Relaxed structures from a DFT study of the recoil ejection of Hf from the surface of a rearranged form of bare monoclinic HfO2(001), then modified (O replaced by S: 8.5 per nm²)

They can include metastable forms, forms that only their symmetry keeps from distorting, and reference structures, such as a clean host or a free molecule. Many lattices were held, and may come from another functional. Learned potentials proposed many of the starting structures, and made any amorphous part.

A slab (32 Hf, 55 O and 9 S atoms), relaxed in r2SCAN with the first 24 atoms held:
96
Lattice="10.179 0 0 0 10.3684 0 0 0 24.6" pbc="T T F"
O 4.043 3.686 2
O 9.132 3.686 2
O 4.043 8.87 2
O 9.132 8.87 2
O 1.29 1.035 2.263
O 6.38 1.035 2.263
O 1.29 6.219 2.263
O 6.38 6.219 2.263
Hf 2.806 4.949 2.895
Hf 7.896 4.949 2.895
Hf 2.806 10.133 2.895
Hf 7.896 10.133 2.895
Hf 0.106 2.399 3.099
Hf 5.196 2.399 3.099
Hf 0.106 7.583 3.099
Hf 5.196 7.583 3.099
O 1.55 3.67 3.667
O 6.64 3.67 3.667
O 1.55 8.854 3.667
O 6.64 8.854 3.667
O 3.633 1.3 3.998
O 8.723 1.3 3.998
O 3.633 6.484 3.998
O 8.723 6.484 3.998
O 3.913 3.969 4.575
O 9.001 3.981 4.577
O 3.916 9.166 4.584
O 9 9.161 4.607
O 0.88 1.57 4.986
O 5.978 1.583 4.954
O 0.882 6.762 4.965
O 5.975 6.778 4.963
Hf 7.566 2.795 5.45
Hf 2.467 7.98 5.444
Hf 2.47 2.793 5.454
Hf 7.53 8.025 5.482
Hf 4.76 0.247 5.812
Hf 9.849 0.218 5.844
Hf 4.759 5.416 5.788
Hf 9.815 5.436 5.809
O 1.165 4.119 6.301
O 6.276 4.101 6.317
O 1.191 9.273 6.348
O 6.309 9.374 6.332
O 3.201 1.28 6.73
O 8.327 1.325 6.729
O 3.202 6.466 6.669
O 8.289 6.521 6.727
O 3.543 3.8 7.129
O 8.669 3.862 7.134
O 3.593 9.016 7.143
O 8.649 9.061 7.213
O 5.633 1.132 7.585
O 0.492 6.263 7.632
O 5.605 6.25 7.559
O 0.537 1.013 7.657
Hf 2.043 4.927 8.026
Hf 7.081 4.883 8.089
Hf 2.061 10.051 8.113
Hf 7.135 10.211 8.158
Hf 9.523 2.455 8.424
Hf 4.379 7.581 8.414
Hf 4.28 2.352 8.487
Hf 9.316 7.54 8.467
O 5.86 8.858 8.955
O 0.734 3.804 9.059
O 5.534 4.004 9.057
O 2.934 6.324 9.244
O 0.621 8.922 9.157
O 7.847 6.355 9.32
O 2.939 1.045 9.355
O 8.263 1.157 9.39
O 8.2 3.768 9.682
O 3.106 8.855 9.735
O 3.131 3.707 9.756
O 8.224 8.99 9.808
O 0.316 1.622 10.327
O 0.025 6.631 10.291
O 5.26 6.768 10.283
S 5.557 1.257 10.503
Hf 1.799 7.458 10.64
Hf 4.516 4.97 10.658
Hf 9.633 10.218 10.695
Hf 6.498 8.263 10.893
Hf 1.5 3.145 10.982
Hf 8.674 5.544 11.044
Hf 3.457 0.068 11.204
Hf 7.626 2.432 11.156
S 2.531 5.556 12.112
S 6.294 4.238 12.183
S 1.265 9.277 12.205
S 9.68 3.773 12.392
S 8.218 0.479 12.508
S 4.897 9.033 12.524
S 2.813 1.955 12.587
S 7.929 7.204 12.555
